Calculated properties

ωB97X-D3(BJ) gives the product complex of the gas-phase ligand exchange Ta((CH3)3CN)(N(CH3)2)3 + AlH(CH3)2 → TaH((CH3)3CN)(N(CH3)2)2 + Al(N(CH3)2)(CH3)2 (total electron spin 0) a r(Ta–N) of the scissile bond of 2.25 angstrom, a Ta-N MBO (bond broken on reaction) of 0.55, a r(Al–H) of the scissile bond of 4.21 angstrom, an Al-H MBO (bond broken on reaction) of 0.00, a distance between the Ta and H atoms that become bonded in the reaction of 1.82 angstrom and a bond order (Mayer) of the Ta–H bond formed on going from reactants to products of 0.98.
ωB97X-D3(BJ) gives an intermediate of the gas-phase ligand exchange Ta((CH3)3CN)(N(CH3)2)3 + BH3 → TaH((CH3)3CN)(N(CH3)2)2 + BH2N(CH3)2 (singlet, with both the old and the new bonds) a r(Ta–N) of the scissile bond of 2.19 angstrom, a Ta-N MBO (bond broken on reaction) of 0.53, a r(B–H) of the scissile bond of 1.26 angstrom, a B-H MBO (bond broken on reaction) of 0.74, a distance between the Ta and H atoms that become bonded in the reaction of 2.15 angstrom and a bond order (Mayer) of the Ta–H bond formed on going from reactants to products of 0.19.
ωB97X-D3(BJ) predicts that the gas-phase protolysis Ta(N(CH3)2)5 + CH3OH → Ta(N(CH3)2)4(CH3O) + HN(CH3)2 has a r(Ta–N) of the reacting bond in the first reactant of 2.02 angstrom, a Mayer bond order of the reacting Ta-N bond in the first reactant of 1.10, a q_Hirshfeld(Ta) in the first reactant of 0.73 e, a separation between the H and O atoms of the second reactant's reacting bond of 0.96 angstrom and a Mayer's bond order for the reacting hydrogen-oxygen bond in the second-listed reactant of 0.98.